Computed values

Within rev-vdW-DF2, the band of the torsion of CH3 bonded to N (mixed with the skeletal bend at Hf bonded to three N and S; 2 modes per cell) at the reacting site after the step S-H* + Hf(NMe2)4 → S-Hf(NMe2)3* + HNMe2 on Ge(100)-(2×1) surface made up of H–Ge–Ge–SH dimers with all SH groups on one side of the row (1.3 nm² surface cell) (remark: not checked against measurements; the product may have lower forms) is found to have an IR band intensity per simulation cell (electric field along the surface normal) of 0.4 km/mol.
The band of the O-H stretch of weakly hydrogen-bonded OH bonded to Ru and Si (one mode per cell) at the reacting site after the step O-H* + Ru(EtCp)(dmpd) → O-Ru(dmpd)* + EtCpH (dmpd = 2,4-dimethylpentadienyl) on α-cristobalite SiO$_2$(101) surface with 4.9 single silanol groups per nm² (1.6 nm² surface cell) was studied in rev-vdW-DF2 (remark: not checked against measurements; the product may have lower forms), where its IR band intensity per simulation cell (electric field along the surface normal) equals 5.5 km/mol.
The band of the symmetric Ru-C stretch of C bonded to O and Ru (one mode per cell) at the reacting site after the step Ru(chd)(CO)3 → Ru(chd)(CO)2* + CO (chd = 1,3-cyclohexadiene) on β-Si3N4(0001) with 6.0 NH2 and 6.0 NH per nm² (1.5 nm² cell) was studied in r2SCAN+rVV10 (remark: not checked against measurements; the product may have lower forms; less sure, as it couples to atoms that were held), where its IR band intensity per simulation cell (electric field along the surface normal) equals 0.3 km/mol.
Within DFT (PBEsol), the band of the O-H stretch of hydrogen-bonded OH bonded to two Hf (the higher in wavenumber of 2 such; one mode per cell) at the reacting site after the step O-H* + MoOCl4 → O-MoOCl3* + HCl on HfO$_2$(-111) (monoclinic, hydroxylated, terminal OH 2.3/nm², bridging OH 2.3/nm²) (1.3 nm² surface cell) (remark: not checked against measurements; other bonds also changed, which the equation doesn't show; the product may have lower forms; rough, from few k-points) is found to have an infrared intensity per cell, sum of the two in-plane polarizations of 2100 km/mol.
Within DFT (PBEsol), the band of the bend of OH bonded to In and Zn (the lower in wavenumber of 2 such; one mode per cell) at the reacting site before the step O-H* + O-SiH2(NHtBu)* → (O)2SiH2* + tBuNH2 (earlier: SiH2(NHtBu)2 binds at O-H and loses NHtBu as tBuNH2) on amorphous InGaZnO$_4$ with a surface OH density of 6.9 nm⁻² (1.2 nm² surface cell) (remark: not checked against measurements; one small patch, and a learned potential made the glass; less sure, as it couples to atoms that were held) is found to have an IR band intensity per simulation cell (electric field along the surface normal) of 14 km/mol.
The band of the Ru-O stretch of O bonded to Hf and three Ru (3 modes per cell) at the reacting site after the step Hf(NMe2)4 → Hf(NMe2)3* + NMe2* on O/Ru(0001) at θ = 1/4 ML, hcp hollow sites, (2×2) (1.0 nm² surface cell) was studied in DFT (PBEsol) (remark: not checked against measurements; the product may have lower forms), where its IR band intensity per simulation cell (electric field along the surface normal) equals 7.8 km/mol.
Within r2SCAN+rVV10, the band of the symmetric C-H stretch of CH2 bonded to C and N (the higher in wavenumber of 2 such; one mode per cell) at the reacting site after the step Hf(NEtMe)4 → Hf(NEtMe)3* + NEtMe* on unpassivated Si(100) reconstructed into asymmetric dimers with p(2×2) periodicity (1.2 nm² surface cell) (remark: not checked against measurements; the product may have lower forms) is found to have an IR band intensity per simulation cell (electric field along the surface normal) of 0.6 km/mol.
The band of the bend of NH bonded to three Ga (the lower in wavenumber of 2 such; one mode per cell) at the reacting site before the step N-H* + HfCl4 → N-HfCl3* + HCl on GaN(10-10), with one NH2 on each top Ga and one H on each top N (1.0 nm² cell) was studied in r2SCAN+rVV10 (remark: not checked against measurements), where its IR band intensity per simulation cell (electric field along the surface normal) equals 0.3 km/mol.